| Crystal | Symmetry | System | Functional | Result |
|---|---|---|---|---|
| orthorhombic PdIrTe3 | Cmc21, no. 36 | 193Ir Mössbauer parameters | r2SCAN meta-GGA | isomer shift against Ir metal (Ir) -0.83 mm/s |
| Rb2IrAgH6 | P-3m1 | 193Ir Mössbauer spectrum | r2SCAN meta-GGA | isomer shift against Ir metal (Ir) 0.07 mm/s |
| orthorhombic Ca2RhIrSi2 | Ibam, no. 72 | 193Ir Mössbauer parameters | r2SCAN meta-GGA | isomer shift against Ir metal (Ir) 0.18 mm/s |
| monoclinic Ir2Cu3Zn4 | C2/m, no. 12 | 193Ir Mössbauer parameters | r2SCAN meta-GGA | isomer shift against Ir metal (Ir) -0.36 mm/s |
| cubic RuIrGaGe | F-43m, no. 216 | 193Ir Mössbauer parameters | r2SCAN meta-GGA | isomer shift against Ir metal (Ir) -1.10 mm/s; quadrupole splitting (Ir) 0.00 mm/s |
| cubic MgIr2Sn | Fm-3m, no. 225 | 193Ir Mössbauer parameters | r2SCAN meta-GGA | isomer shift against Ir metal (Ir) -1.26 mm/s; quadrupole splitting (Ir) 0.00 mm/s |
| monoclinic Y3IrSi3 | C2/m, no. 12 | 193Ir Mössbauer parameters | r2SCAN meta-GGA | isomer shift against Ir metal (Ir) 0.06 mm/s |
| Nb6IrSn | Pm-3 | 193Ir Mössbauer spectrum | r2SCAN meta-GGA | isomer shift against Ir metal (Ir) 1.53 mm/s; quadrupole splitting (Ir) 0.00 mm/s |
| WNi2Ir | Pmmn | 193Ir Mössbauer spectrum | r2SCAN meta-GGA | isomer shift against Ir metal (Ir) 1.32 mm/s |
| trigonal ZnIrTeO6 | P-31c, no. 163 | 193Ir Mössbauer parameters | r2SCAN meta-GGA | isomer shift against Ir metal (Ir) -0.89 mm/s |
| hexagonal Y3Mg3IrCuAg | P-6, no. 174 | 193Ir Mössbauer parameters | r2SCAN meta-GGA | isomer shift against Ir metal (Ir) 2.16 mm/s |
| cubic MnIrCuGa | F-43m, no. 216 | 193Ir Mössbauer parameters | r2SCAN meta-GGA | isomer shift against Ir metal (Ir) -0.19 mm/s |
| La8IrIn2 | C2/m | 193Ir Mössbauer spectrum | r2SCAN meta-GGA | isomer shift against Ir metal (Ir) 2.53 mm/s |
| orthorhombic Zr3CoIr2ZnAl2 | Amm2, no. 38 | 193Ir Mössbauer parameters | r2SCAN meta-GGA | isomer shift against Ir metal (Ir) 1.92 mm/s |
| cubic YScIrAg | F-43m, no. 216 | 193Ir Mössbauer parameters | r2SCAN meta-GGA | isomer shift against Ir metal (Ir) 1.84 mm/s; quadrupole splitting (Ir) 0.00 mm/s |
| hexagonal La7Ir3 | P63mc, no. 186 | 193Ir Mössbauer parameters | r2SCAN meta-GGA | isomer shift against Ir metal (Ir) 2.83 mm/s |
| IrZnIn | Pmmm | 193Ir Mössbauer spectrum | r2SCAN meta-GGA | isomer shift against Ir metal (Ir) -0.77 mm/s |
| tetragonal La2IrInC | P4/mmm, no. 123 | 193Ir Mössbauer parameters | r2SCAN meta-GGA | isomer shift against Ir metal (Ir) 1.33 mm/s |
| CsRb2IrF6 | Pmmn | 193Ir Mössbauer spectrum | r2SCAN meta-GGA | isomer shift against Ir metal (Ir) -3.02 mm/s |
| tetragonal V2Rh9Ir | P4/mmm, no. 123 | 193Ir Mössbauer parameters | r2SCAN meta-GGA | isomer shift against Ir metal (Ir) 0.67 mm/s |
| Fe2Ni5Ir2 | C2/m | 193Ir Mössbauer spectrum | r2SCAN meta-GGA | isomer shift against Ir metal (Ir) 0.74 mm/s |
| orthorhombic SrIrGa3 | Cmcm, no. 63 | 193Ir Mössbauer parameters | r2SCAN meta-GGA | isomer shift against Ir metal (Ir) 0.30 mm/s |
| orthorhombic TbIr2B2 | Fddd, no. 70 | 193Ir Mössbauer parameters | r2SCAN meta-GGA | isomer shift against Ir metal (Ir) 1.02 mm/s |
| orthorhombic CaIrGa | Pnma, no. 62 | 193Ir Mössbauer parameters | r2SCAN meta-GGA | isomer shift against Ir metal (Ir) 0.87 mm/s |